Calculated properties

rev-vdW-DF2//r²SCAN+rVV10 run on bare Ru(0001), tetrakis(tert-butoxo)hafnium adsorbed on a full inhibitor layer of butylphosphonic acid (bound by BuPO3H2 → PC4H10O3* + ½ H2; 5.7 per nm²), less one molecule per cell,, 1.57 nm² cell (remark: not checked against measurements; the reference layer relaxed to a lower form) finished: molecular adsorption energy (negative if bound) = -0.76 eV
ωB97M-V//r²SCAN+rVV10 run on methylated amorphous SiO2 (a model of SiOCH), with 2.8 Si-CH3 and 1.4 OH per nm², SiH3(NSi2H6) adsorbed, 1.45 nm² cell (remark: not checked against measurements; one patch of a glass that a learned potential made; the slab may have a lower form) finished: molecular adsorption energy (negative if bound) = -0.62 eV
HSE06-D3(BJ)//r²SCAN+rVV10 run on amorphous TiO2 film surface with an areal OH density of 4.1/nm², trichloro(cyclopentadienyl)hafnium adsorbed, supercell area of 1.46 nm² (remark: not checked against measurements; one patch of a glass that a learned potential made) finished: molecular adsorption energy (negative if bound) = -2.02 eV
rev-vdW-DF2//r²SCAN+rVV10 run on amorphous Al2O3 film surface with an areal OH density of 7.2/nm², Mo(CO)6 adsorbed on a full inhibitor layer of (dimethylamino)dimethyl(octyl)silane (bound by SiMe2(nOct)(NMe2) + H* → SiC10H23* + C2H7N; 2.7 per nm²), supercell area of 1.11 nm² (remark: not checked against measurements; one patch of a glass that a learned potential made; the slab has a lower form) finished: molecular adsorption energy (negative if bound) = -0.71 eV
rev-vdW-DF2//r²SCAN+rVV10 run on W (110), bare, (cyclopentadienyl)tris(dimethylamido)hafnium adsorbed on a full inhibitor layer of HCOOH (bound by HCOOH → CHO2* + ½ H2; 7.4 per nm²), supercell area of 1.48 nm² (remark: not checked against measurements) finished: molecular adsorption energy (negative if bound) = -0.69 eV
ωB97M-V//r²SCAN+rVV10 run on amorphous Si3N4, surface groups: 4.3 NH2/nm² + 4.3 NH/nm², tetrakis(dimethylamido)hafnium adsorbed on a full inhibitor layer of CF3COOH (bound by CF3COOH + NH2* → C2O2F3* + NH3; 3.4 per nm²), less one molecule per cell,, supercell area of 1.16 nm² (remark: not checked against measurements; one patch of a glass that a learned potential made; the slab has a lower form) finished: molecular adsorption energy (negative if bound) = -0.86 eV
rev-vdW-DF2//r²SCAN+rVV10 run on bare (100) face of TiN, MoF6 adsorbed on a full inhibitor layer of butanal (bound by butanal → C4H7O* + ½ H2; 5.6 per nm²), less one molecule per cell,, supercell area of 1.78 nm² (remark: not checked against measurements) finished: molecular adsorption energy (negative if bound) = -2.74 eV
HSE06-D3(BJ)//r²SCAN+rVV10 run on amorphous HfO2 with 6.7 OH per nm², H2O adsorbed on a full inhibitor layer of butylamine (bound by BuNH2 + OH* → C4H10N* + H2O; 4.2 per nm²), 1.19 nm² cell (remark: r2SCAN+rVV10 missed its lab check on layers' densities and losses; one patch of a glass that a learned potential made) finished: molecular adsorption energy (negative if bound) = -0.79 eV